[r²SCAN] Ga₃RuY₂ (R-3m, No. 166): C11 = 171 GPa, C12 = 73.3 GPa, C13 = 72.9 GPa, C33 = 202 GPa, C44 = 74.8 GPa, C14 = 3.5 GPa
[r²SCAN] GaZn₅Y₂ (Cmcm, No. 63): C11 = 155 GPa, C12 = 41.1 GPa, C13 = 54.9 GPa, C22 = 160 GPa, C23 = 47.1 GPa, C33 = 155 GPa
[r²SCAN] Bi₄Pd₂Rh (C2/m, No. 12): C11 = 134 GPa, C12 = 62.2 GPa, C13 = 49.2 GPa, C22 = 119 GPa, C23 = 75.7 GPa, C33 = 122 GPa
[r²SCAN] Sr2AgRuO6 (R3): C11 = 167 GPa, C12 = 105 GPa, C13 = 64.5 GPa, C33 = 134 GPa, C44 = 26.6 GPa, C14 = 4.7 GPa